First-principles data

| formula | symmetry | case | functional | remark | result |
|---|---|---|---|---|---|
| AsNa3S4 | #31 | - | DFT-PBEsol | - | wavenumber of the lowest-lying optical phonon at the Brillouin zone centre (negative if imaginary) 32.91 cm^-1; average high-frequency dielectric constant 3.538; long-wavelength index of refraction (isotropic average) 1.881 |
| AsCa3N | #194 | - | DFT-PBEsol | - | wavenumber of the lowest-lying optical phonon at the Brillouin zone centre (negative if imaginary) 31.94 cm^-1 |
| AsScSe3 | #11 | - | PET-OMAD-S+D3(BJ) (machine-learned potential) | - | wavenumber of the lowest-lying optical phonon at the Brillouin zone centre (negative if imaginary) 58.29 cm^-1 |
| In3SbSe2 | #71 | at 0.5 GPa | DFT-PBEsol | - | wavenumber of the lowest-lying optical phonon at the Brillouin zone centre (negative if imaginary) 42.47 cm^-1 |
| NbRuTi | #107 | - | PET-MAD-S 1.6 (machine-learned potential) | - | wavenumber of the lowest-lying optical phonon at the Brillouin zone centre (negative if imaginary) 171.9 cm^-1 |
| Ag2AuNb | #139 | - | DFT-r2SCAN | - | wavenumber of the lowest-lying optical phonon at the Brillouin zone centre (negative if imaginary) 108.0 cm^-1 |
| PtRu2 | #71 | - | HISS | - | wavenumber of the lowest-lying optical phonon at the Brillouin zone centre (negative if imaginary) 133.4 cm^-1 |
| Fe2Pt3 | #139 | using the Fe2Ni3 cell parameters | EAM (force field) | - | wavenumber of the lowest-lying optical phonon at the Brillouin zone centre (negative if imaginary) 83.48 cm^-1 |
| BaGe2Ni2O7 | #139 | - | DFT-r2SCAN | not the ground state | wavenumber of the lowest-lying optical phonon at the Brillouin zone centre (negative if imaginary) 55.15 cm^-1 |
| Ga3AlN2As2 | R3m | - | DFT-r2SCAN | - | wavenumber of the lowest-lying optical phonon at the Brillouin zone centre (negative if imaginary) 57.02 cm^-1 |
| AsCa2Rh3 | #166 | biaxial ε∥ = -1%, (0001) plane | DFT-HSE06 | - | wavenumber of the lowest-lying optical phonon at the Brillouin zone centre (negative if imaginary) 96.51 cm^-1 |
| Cu3InY2 | #99 | - | DFT-PBEsol | - | wavenumber of the lowest-lying optical phonon at the Brillouin zone centre (negative if imaginary) 74.63 cm^-1 |
| Ga2NbO8Ta | #3 | - | DFT-PBEsol | - | wavenumber of the lowest-lying optical phonon at the Brillouin zone centre (negative if imaginary) 124.5 cm^-1; average high-frequency dielectric constant 5.301; long-wavelength index of refraction (isotropic average) 2.302 |
| L1₁-ordered CuPt | - | - | MACE-MPA-0 (machine-learned potential) | - | wavenumber of the lowest-lying optical phonon at the Brillouin zone centre (negative if imaginary) 100.8 cm^-1 |
| CdSe3TeZn3 | #25 | - | HISS+SOC | - | wavenumber of the lowest-lying optical phonon at the Brillouin zone centre (negative if imaginary) 49.61 cm^-1 |
| VPt2 | I4/mmm | - | DFT-PBEsol | - | wavenumber of the lowest-lying optical phonon at the Brillouin zone centre (negative if imaginary) 110.0 cm^-1 |
| BiBrSe | #186 | - | HSE06+D3 | - | wavenumber of the lowest-lying optical phonon at the Brillouin zone centre (negative if imaginary) 12.89 cm^-1 |
| KScGeBr3Cl3 | P1 | - | DFT-PBEsol | - | wavenumber of the lowest-lying optical phonon at the Brillouin zone centre (negative if imaginary) 25.45 cm^-1; average high-frequency dielectric constant 3.691; long-wavelength index of refraction (isotropic average) 1.921 |
| Zn4Cu4As3P | I4mm | - | PET-OMAD-S (machine-learned potential) | - | wavenumber of the lowest-lying optical phonon at the Brillouin zone centre (negative if imaginary) -35.40 cm^-1 |
| CaO2 | #63 | biaxial ε∥ = +1.5%, (001) plane | DFT-r2SCAN | - | wavenumber of the lowest-lying optical phonon at the Brillouin zone centre (negative if imaginary) 29.72 cm^-1 |
| ordered Cd0.75Hg0.25Pt | #139 | using the Cd3Pt4Zn cell parameters | DFT-PBEsol | - | wavenumber of the lowest-lying optical phonon at the Brillouin zone centre (negative if imaginary) 81.77 cm^-1 |
| B2 MnPd | Pm-3m | +5.4% shear strain between [110] and [001] | DFT-HSE06 | not the ground state | wavenumber of the lowest-lying optical phonon at the Brillouin zone centre (negative if imaginary) 175.3 cm^-1 |
| AsGa4P2Sb | #115 | - | DFT-r2SCAN | - | wavenumber of the lowest-lying optical phonon at the Brillouin zone centre (negative if imaginary) 60.85 cm^-1; average lattice thermal conductivity at 300 K 27.55 W m⁻¹ K⁻¹; in-plane (⊥ c) lattice thermal conductivity at 300 K 30.30 W m⁻¹ K⁻¹; c-axis phonon thermal conductivity κph at T = 300 K 22.04 W m⁻¹ K⁻¹; directionally averaged lattice thermal conductivity at 300 K without isotope scattering 28.27 W m⁻¹ K⁻¹ |
| AsFrNa2Te4 | #121 | - | DFT-r2SCAN | - | wavenumber of the lowest-lying optical phonon at the Brillouin zone centre (negative if imaginary) 14.74 cm^-1 |